Crystal  Space group  System  Functional  Remark  Result
Cr2Co2C  No. 166  -  MACE-MPA-0 (machine-learned potential)  without LO-TO splitting  highest Γ-point phonon frequency 570 cm-1
MgZn5O6  No. 21  under biaxial strain of +1.6% in the (010) plane  PET-OMAD-S (machine-learned potential)  -  V/N 11.9 Å³/atom
MnFe2  No. 63  -  MEAM (force field)  -  V/N 12.0 Å³/atom
Cr3Sn  No. 223  -  DFT (LDA)  -  softest optical mode frequency at q = 0 (negative if unstable) 94.76 cm-1
BaAg2MnTe4  No. 23  -  hybrid DFT (HSE06)  -  net magnetization 0.42 μ_B/atom
Ba2SnTiO6  Fm-3m  -4.5% uniaxial strain along [110]  rigid-ion Morse (force field)  -  V/N 13.1 Å³/atom
beta-Li3PO4  -  uniaxial strain ε = -2% along [100]  DFT (LDA)  -  strain energy Es 1.236 meV atom⁻¹; uniaxial stress (tension positive) -2.189 GPa
MgCuS2  No. 156  -  DFT-PBEsol  -  V/N 19.6 Å³/atom
TiSiC2  R3m  R3m order with 12% unlike pairs  DFT (r2SCAN)  -  relative energy vs. the R3m ordering with 25% heteroatomic pairs -19.33 meV atom⁻¹
RhCu4Ag4  No. 139  -  hybrid DFT (HSE06)  -  density of states N(E) averaged over approximately EF ± 0.2 eV 0.252 states/eV per atom
CaMgNiGa2  No. 123  pressure: 6 GPa  DFT (r2SCAN)  -  lattice parameter along the a axis 4.478 angstrom; c-axis lattice parameter 4.562 angstrom; theoretical density 4.765 g/cm3; mean NN distance 2.433 angstrom; shortest Ca nearest-neighbour distance 3.166 angstrom; longest Ca bond length in the first coordination shell 3.196 angstrom
Ta4IrCu3  No. 47  -  SevenNet-0 (machine-learned potential)  -  softest optical mode frequency at q = 0 (negative if unstable) -25.04 cm-1
cubic ZrO2  Fm-3m  -  DFT (LDA)  doubtful: it includes the strain energy of another functional's geometry  relative total energy (Pca21 phase taken as zero) 17.97 meV atom⁻¹
LaHI2  R3m  -  rVV10  -  E_f -1.58 eV atom⁻¹
Mo4Fe  No. 87  -  PET-OMat-S (machine-learned potential)  -  Voigt–Reuss–Hill shear modulus 85.39 GPa; Young's modulus E in the Hill approximation 226.1 GPa; second-order elastic constant C11 331.2 GPa; second-order elastic constant C12 150.9 GPa; second-order elastic constant C13 153.0 GPa; second-order elastic constant C33 348.9 GPa
Cu7Si2  No. 164  pressure: 3 GPa  MACE-MPA-0 (machine-learned potential)  -  V/N 11.8 Å³/atom
Cd3ZnS2Se2  No. 166  -  DFT (r2SCAN)  doubtful: it includes the strain energy of another functional's geometry  E_f -0.64 eV atom⁻¹
RbAgC2  P42/mmc  -  DFT (r2SCAN)  -  E_f 0.27 eV atom⁻¹
TlIBr6  No. 166  -  WC  -  calculated band gap 0.74 eV
Sb2Se2Te  No. 166  uniaxial strain ε = +2% along [0001]  r2SCAN+D4  -  calculated band gap 0.65 eV
monoclinic WP2  -  strained +3.38% in shear between [010] and [100]  DFT (r2SCAN)  -  mean NN distance 2.374 angstrom; shortest P nearest-neighbour distance 2.184 angstrom; longest P bond length in the first coordination shell 2.785 angstrom
Pb2CaNAs  No. 123  -  MS2  -  calculated band gap 0.00 eV
MgTi3Co4  No. 166  -  v2-sregTM  -  density of states N(E) averaged over approximately EF ± 0.2 eV 0.399 states/eV per atom; spin polarisation near the Fermi level 82.06 %; max. atomic spin moment ms 0.942 Bohr magnetons
C4H11NO2Se  No. 31  -  rev-vdW-DF2  -  harmonic average of the effective mass of holes over crystal directions 1.406 m_e
Mg2Sc2Cu  I4/mmm  -  DFT-PBEsol  -  softest optical mode frequency at q = 0 (negative if unstable) 117.6 cm-1
InHgGaF6  No. 149  -  PET-MAD-S 1.6 (machine-learned potential)  -  K0 35 GPa
Na2CuSbS4  No. 38  -  vdW-DF2  doubtful: it includes the strain energy of another functional's geometry  E_f -0.59 eV atom⁻¹
RuAgCo2Al4  No. 139  -  PET-OMat-S (machine-learned potential)  -  E_f -0.46 eV atom⁻¹
Sn2Si6C7Ge  No. 160  -  PET-OMAD-S (machine-learned potential)  -  E_f 0.25 eV atom⁻¹
Sc2FeZn4Ge2  No. 139  ferromagnetic (110) sheets with alternating magnetization  DFT-PBEsol  doubtful  energy relative to the ferromagnetically initialized state 155.2 meV per Fe atom
NaAuC2  No. 123  under biaxial strain of -1% in the (001) plane  DFT-PBEsol  -  calculated band gap 0.81 eV
InGa3Al3As7  R3m  -0.75% biaxial strain in the (0001) plane  r2SCAN+D4  -  CBM effective mass 0.08 m_e